[r2SCAN+rVV10] Ti2SiSbTe2 [P-4m2]: density of states within about 0.2 eV of the Fermi energy = 0.354 states/eV per atom
[LDA] tin telluride [P21/m] (remark: doubtful: the gap is so narrow that the bands may be crossed or inverted): theoretical Eg = 0.14 eV [experimental value: SnTe (phase not stated): band gap = 0.3 eV (8e+20 carriers per cm³, 4.2 K, p-type, tunnelling)]
[PBEsol] Co2NiCu2 [C2/m], -2% [010] uniaxial strain: density of states within about 0.2 eV of the Fermi energy = 1.021 states/eV per atom, DOS spin polarization near EF = -67.25 %, largest single-site spin moment (m_max) = 1.545 μB, energy relative to the unstrained structure = 3.683 meV/atom, stress along the uniaxial loading direction (positive for tension) = -5.818 GPa
[PBEsol+DMFT] CdMoIr2 [P4/mmm]: highest long-lived on-site d-electron moment in the paramagnetic (PM) phase = 0.079 μB, largest instantaneous d-shell magnetic moment = 1.753 μB, quasi-particle mass in units of the bare band mass = 1.042
[PBEsol] IrNi5 [P-62m], +1.5% (0001) biaxial strain: lattice constant a = 4.398 Å, length of lattice vector c = 4.058 Å, density ρ = 11.86 g/cm3, mean nearest-neighbour distance = 2.501 Å, shortest Ni–neighbor distance in the first coordination shell = 2.498 Å, distance from Ni to its farthest first-shell neighbor = 2.570 Å
[PBEsol] Mn2Rh5Cu [I4/mmm] (remark: not the ground state): lattice constant a = 5.311 Å, length of lattice vector c = 7.373 Å, density ρ = 10.99 g/cm3, mean nearest-neighbour distance = 2.631 Å, shortest Cu–neighbor distance in the first coordination shell = 2.631 Å, distance from Cu to its farthest first-shell neighbor = 2.655 Å
[r2SCAN+SOC] Ca2PtAu [Amm2], -1.2% uniaxial strain along [100]: theoretical Eg = 0.00 eV
[MACE-MPA-0+D3(BJ) (machine-learned potential)] Cs3TcO4 [I-42m] (remark: without LO-TO splitting): top zone-centre optical mode = 721 1/cm
[PET-OMat-S (machine-learned potential)] HfPt2Ni [I4/mmm]: bulk elastic modulus = 210 GPa
[LDA] chromia [Immm], FM configuration: magnetic moment per atom = 1.18 μ_B/atom
[HSE06] C2H2Cl4 [P21/c] (remark: doubtful: it includes the strain energy of another functional's geometry): formation energy per atom = -0.25 eV per atom
[HSE06] Mg5La [P4/mmm]: theoretical Eg = 0.00 eV
[LDA] PtNi3 [I4/mmm], nonmagnetic calculation: density of states within about 0.4 eV of the Fermi energy = 2.083 states/eV per atom
[DD-RSH-CAM] ZnCdSe4 [P21/c]: theoretical Eg = 1.48 eV
[PBEsol] Ge3S4Se2, 2D sheet, cell parameters taken from Sn3S4Se2: hole effective mass (harmonic mean over directions) = 0.378 mₑ
[r2SCAN] Sb2Ga3P4As [R3m]: density of states within about 0.2 eV of the Fermi energy = 0.309 states/eV per atom